Calculations on monoclinic (P21/c) Hf0.5Zr0.5O2 with Pr on 12.5% of the cation sites and compensating vacancies on 3.12% of the O sites (stress-free, one quasi-random Hf14Zr14Pr4O62 cell) with r2SCAN+rVV10 yield an effective coordination number of O of 3.3 and a mean bond length of O of 2.145 Å.